Simulation summary

Task: estimate the optB86b-vdW result for SnGa3AlAs2Se (Cm) (remark: doubtful: it includes the strain energy of another functional's geometry).
Answer: energy of mixing from Ga4SnAs2Se and Al4SnAs2Se in the I-42m structure -0.532 meV/atom